reaction MoH2Cp2* → MoH2(cyclo[CCHCHCHCH])(Cp)* + H* on Mo(110) precovered with 6.8 O per nm², 1.75 nm² of surface per periodic cell by RPBE//rev-vdW-DF2 -> energy of the activated complex relative to the reactant in the gas phase -0.11 eV, difference in gas-referenced transition-state energy between the covered and clean surfaces (covered − clean) 1.22 eV
reaction RuCp2* → Ru(cyclo[CCHCHCHCH])(Cp)* + H* on Ru(0001) precovered with 7.5 H per nm², 1.59 nm² of surface per periodic cell by RPBE//rev-vdW-DF2 (remark: any barrier to entering the layer is left out) -> energy of the activated complex relative to the reactant in the gas phase 0.81 eV
breakdown of RhCl(PF3)2* into RhCl(PF3)* and PF3* on an Rh(111) surface carrying a preadsorbed Cl layer of 6.4 atoms per nm², surface cell area 1.57 nm² by optB88-vdW//rev-vdW-DF2 (remark: the same calculation in rev-vdW-DF2 missed its lab check on clean surfaces' barriers; the saddle has no imaginary mode on a rigid slab; any barrier to entering the layer is left out; the saddle is mainly another motion than the bond's breaking) -> energy of the activated complex relative to the reactant in the gas phase -0.92 eV
reaction Ir(EtCp)(cod)* → Ir(cyclo[CCH2CH2CHCHCH2CH2CH])(EtCp)* + H* on Ir(111) precovered with 3.7 NH per nm², 1.61 nm² cell, cod: 1,5-cyclooctadiene by RPBE//rev-vdW-DF2 (remark: the search may have missed a lower arrangement of the layer; any barrier to entering the layer is left out) -> energy of the activated complex relative to the reactant in the gas phase 1.73 eV